{"compound": "monoclinic La2RuCu3", "space_group": "Cm", "method": "r2SCAN", "ε″ (interband, 3 eV)": 14, "ε″ (interband, 5 eV)": 6.0}
{"compound": "orthorhombic Ba2SiN2", "space_group": "Cmce", "method": "r2SCAN", "ε″ (interband, 0.5 eV)": 11, "ε″ (interband, 0.75 eV)": 4.9, "ε″ (interband, 1 eV)": 3.7, "ε″ (interband, 1.25 eV)": 3.8, "ε″ (interband, 1.5 eV)": 3.7, "ε″ (interband, 2 eV)": 2.8}
{"compound": "orthorhombic CaCu", "space_group": "Cmcm", "method": "r2SCAN", "ε″ (interband, 3 eV)": 4.3, "ε″ (interband, 5 eV)": 3.1}
{"compound": "Ir4CuB3", "space_group": "Pmmm", "method": "r2SCAN", "ε″ (interband, 3 eV)": 17, "ε″ (interband, 5 eV)": 10}
{"compound": "Sr2CaYS4", "space_group": "P2/m", "method": "r2SCAN", "ε″ (interband, 0.5 eV)": 0.13, "ε″ (interband, 0.75 eV)": 0.06, "ε″ (interband, 1 eV)": 1.7, "ε″ (interband, 1.25 eV)": 0.79, "ε″ (interband, 1.5 eV)": 0.46, "ε″ (interband, 2 eV)": 0.33}
{"compound": "rhombohedral Ti3IrSe6", "space_group": "R-3", "method": "r2SCAN", "ε″ (interband, 0.5 eV)": 59, "ε″ (interband, 0.75 eV)": 36, "ε″ (interband, 1 eV)": 21, "ε″ (interband, 1.25 eV)": 12, "ε″ (interband, 1.5 eV)": 13, "ε″ (interband, 2 eV)": 9.8}
{"compound": "monoclinic RhBiP", "space_group": "P2_1/c", "method": "r2SCAN", "ε″ (interband, 0.5 eV)": 23, "ε″ (interband, 0.75 eV)": 20, "ε″ (interband, 1 eV)": 20, "ε″ (interband, 1.25 eV)": 23, "ε″ (interband, 1.5 eV)": 23, "ε″ (interband, 2 eV)": 23}
{"compound": "monoclinic AuNb2S6", "space_group": "C2/m", "method": "r²SCAN+rVV10", "ε″ (interband, 3 eV)": 10, "ε″ (interband, 5 eV)": 15}
{"compound": "trigonal BiPtAlO6", "space_group": "P-31c", "method": "r2SCAN", "ε″ (interband, 0.5 eV)": 0.51, "ε″ (interband, 0.75 eV)": 4.8, "ε″ (interband, 1 eV)": 8.1, "ε″ (interband, 1.25 eV)": 9.8, "ε″ (interband, 1.5 eV)": 11, "ε″ (interband, 2 eV)": 3.4}
{"compound": "Sc2Ni3", "space_group": "Immm", "method": "r2SCAN", "ε″ (interband, 0.5 eV)": 53, "ε″ (interband, 0.75 eV)": 36, "ε″ (interband, 1 eV)": 28, "ε″ (interband, 1.25 eV)": 29, "ε″ (interband, 1.5 eV)": 30, "ε″ (interband, 2 eV)": 23}
{"compound": "BaMgZn2Ga2", "space_group": "P-3m1", "method": "r2SCAN", "ε″ (interband, 0.5 eV)": 42, "ε″ (interband, 0.75 eV)": 20, "ε″ (interband, 1 eV)": 16, "ε″ (interband, 1.25 eV)": 17, "ε″ (interband, 1.5 eV)": 19, "ε″ (interband, 2 eV)": 30}
{"compound": "IrAgZn2", "space_group": "P4/mmm", "method": "r2SCAN", "ε″ (interband, 3 eV)": 9.5, "ε″ (interband, 5 eV)": 8.9}
{"compound": "Mg5Ni6Ge", "space_group": "Immm", "method": "r2SCAN", "ε″ (interband, 3 eV)": 10, "ε″ (interband, 5 eV)": 5.3}
{"compound": "La5PdSn2", "space_group": "Pbam", "method": "r2SCAN", "ε″ (interband, 0.5 eV)": 55, "ε″ (interband, 0.75 eV)": 45, "ε″ (interband, 1 eV)": 28, "ε″ (interband, 1.25 eV)": 24, "ε″ (interband, 1.5 eV)": 23, "ε″ (interband, 2 eV)": 16}
{"compound": "hexagonal YScGa6", "space_group": "P-6m2", "method": "r2SCAN", "ε″ (interband, 3 eV)": 20, "ε″ (interband, 5 eV)": 8.8}
{"compound": "LaCu2SnN", "space_group": "Cmcm", "method": "r2SCAN", "ε″ (interband, 0.5 eV)": 27, "ε″ (interband, 0.75 eV)": 23, "ε″ (interband, 1 eV)": 20, "ε″ (interband, 1.25 eV)": 14, "ε″ (interband, 1.5 eV)": 11, "ε″ (interband, 2 eV)": 14}
{"compound": "hexagonal ScAuZn4", "space_group": "P6/mmm", "method": "r2SCAN", "ε″ (interband, 0.5 eV)": 62, "ε″ (interband, 0.75 eV)": 73, "ε″ (interband, 1 eV)": 56, "ε″ (interband, 1.25 eV)": 32, "ε″ (interband, 1.5 eV)": 26, "ε″ (interband, 2 eV)": 16}
{"compound": "tetragonal BaMnZnP", "space_group": "P4/nmm", "method": "r²SCAN+rVV10", "ε″ (interband, 3 eV)": 7.6, "ε″ (interband, 5 eV)": 7.2}
{"compound": "orthorhombic LaAuAl4", "space_group": "Cmcm", "method": "r2SCAN", "ε″ (interband, 0.5 eV)": 71, "ε″ (interband, 0.75 eV)": 58, "ε″ (interband, 1 eV)": 46, "ε″ (interband, 1.25 eV)": 37, "ε″ (interband, 1.5 eV)": 30, "ε″ (interband, 2 eV)": 26}
{"compound": "rhombohedral GeTe", "space_group": "R-3m", "method": "r²SCAN+rVV10", "ε″ (interband, 3 eV)": 24, "ε″ (interband, 5 eV)": 5.5}
{"compound": "trigonal Ba3Cu2", "space_group": "P-3m1", "method": "r2SCAN", "ε″ (interband, 0.5 eV)": 48, "ε″ (interband, 0.75 eV)": 33, "ε″ (interband, 1 eV)": 24, "ε″ (interband, 1.25 eV)": 17, "ε″ (interband, 1.5 eV)": 11, "ε″ (interband, 2 eV)": 5.1}
{"compound": "orthorhombic Y6Ir2In", "space_group": "Immm", "method": "r2SCAN", "ε″ (interband, 0.5 eV)": 54, "ε″ (interband, 0.75 eV)": 40, "ε″ (interband, 1 eV)": 35, "ε″ (interband, 1.25 eV)": 30, "ε″ (interband, 1.5 eV)": 25, "ε″ (interband, 2 eV)": 19}
{"compound": "monoclinic Sr2BiPoO6", "space_group": "P2_1/c", "method": "r2SCAN", "ε″ (interband, 3 eV)": 1.3, "ε″ (interband, 5 eV)": 2.9}
{"compound": "Zr2GaSi", "space_group": "Amm2", "method": "r2SCAN", "ε″ (interband, 3 eV)": 13, "ε″ (interband, 5 eV)": 8.9}
{"compound": "hexagonal Sc3Pt2Zn3", "space_group": "P-62m", "method": "r2SCAN", "ε″ (interband, 0.5 eV)": 124, "ε″ (interband, 0.75 eV)": 79, "ε″ (interband, 1 eV)": 43, "ε″ (interband, 1.25 eV)": 26, "ε″ (interband, 1.5 eV)": 18, "ε″ (interband, 2 eV)": 16}
{"compound": "BaFe2As2", "space_group": "I4/mmm", "method": "r2SCAN", "ε″ (interband, 0.5 eV)": 6.0, "ε″ (interband, 0.75 eV)": 6.4, "ε″ (interband, 1 eV)": 4.0, "ε″ (interband, 1.25 eV)": 8.2, "ε″ (interband, 1.5 eV)": 22, "ε″ (interband, 2 eV)": 15}
{"compound": "monoclinic CaAg2In2", "space_group": "C2/m", "method": "r2SCAN", "ε″ (interband, 3 eV)": 10, "ε″ (interband, 5 eV)": 3.6}
{"compound": "tetragonal MgNi2IrC", "space_group": "P4/mmm", "method": "r2SCAN", "ε″ (interband, 0.5 eV)": 22, "ε″ (interband, 0.75 eV)": 36, "ε″ (interband, 1 eV)": 27, "ε″ (interband, 1.25 eV)": 25, "ε″ (interband, 1.5 eV)": 20, "ε″ (interband, 2 eV)": 18}
{"compound": "tetragonal Ca2PdPt4Ge3", "space_group": "P-4m2", "method": "r2SCAN", "ε″ (interband, 0.5 eV)": 89, "ε″ (interband, 0.75 eV)": 41, "ε″ (interband, 1 eV)": 32, "ε″ (interband, 1.25 eV)": 28, "ε″ (interband, 1.5 eV)": 22, "ε″ (interband, 2 eV)": 16}
{"compound": "tetragonal Nb6WRh", "space_group": "I4/mmm", "method": "r2SCAN", "ε″ (interband, 3 eV)": 19, "ε″ (interband, 5 eV)": 16}
{"compound": "CoNiPd4", "space_group": "Cmmm", "method": "r2SCAN", "ε″ (interband, 0.5 eV)": 68, "ε″ (interband, 0.75 eV)": 46, "ε″ (interband, 1 eV)": 43, "ε″ (interband, 1.25 eV)": 40, "ε″ (interband, 1.5 eV)": 33, "ε″ (interband, 2 eV)": 22}
{"compound": "tetragonal CaAg2Au2", "space_group": "I4/mmm", "method": "r2SCAN", "ε″ (interband, 0.5 eV)": 35, "ε″ (interband, 0.75 eV)": 14, "ε″ (interband, 1 eV)": 9.2, "ε″ (interband, 1.25 eV)": 7.7, "ε″ (interband, 1.5 eV)": 8.2, "ε″ (interband, 2 eV)": 14}